According to ωB97M-V/SMD//B3LYP-D4, H3O⁺-assisted hydrolysis of SiF3–OSiH3 (a cluster mimicking SiO2) at the Si–O bond in water (1 additional explicit water molecule(s), etchant 1 mol/L, associative pathway) (remark: this method missed its lab check; a structure keeps a stray imaginary mode; with so few waters the separated reactants lie too high, so the etchant seems too reactive) has a G_rel of intermediate 2 (adduct, 25 °C, reference: reactants at infinite separation) of 77.1 kJ/mol.

At the ωB97M-V/SMD//B3LYP-D4 level, the aqueous cleavage of the Si-N bond of Si(NHSiH3)2(NH2)-NHSiH3 (a cluster model of silicon nitride) by HF (3 further explicit waters, etchant at 1 mol/L, associative path) (remark: this method missed its lab check) shows a G_rel of intermediate 2 (adduct, 25 °C, reference: reactants at infinite separation) of 27.4 kJ/mol, a Gibbs free energy of TS3 (H transfer) relative to the separated reactants at 25 °C of 31.9 kJ/mol and a Gibbs free energy of the third intermediate (adduct) relative to the separated reactants at 25 °C of -9.0 kJ/mol.

At the ωB97M-V/C-PCM//B3LYP-D4 level, aqueous-phase Si–O bond scission in the SiO2 cluster model Si(OH)2F-OSi(OH)3 by HF in the presence of H3PO4 (microsolvated by 3 additional H2O, c(preassociated etchant) = 1 mol/L, associative path) (remark: this method missed its lab check) shows a G_rel of intermediate 2 (adduct, 25 °C, reference: reactants at infinite separation) of 39.9 kJ/mol.

According to DLPNO-CCSD(T)/CBS//B3LYP-D4 plus ωB97M-V/SMD solvation, Si–N bond cleavage by aqueous HF2⁻ in the silicon nitride cluster model Si(NHSiH3)2(OH)-NHSiH3 (3 added explicit waters, c(etchant) = 1 mol/L, along the associative path) (remark: this method missed its lab check) has a G_rel of intermediate 2 (adduct, 25 °C, reference: reactants at infinite separation) of -0.3 kJ/mol and a Gibbs free energy of the third intermediate (adduct) relative to the separated reactants at 25 °C of -2.9 kJ/mol.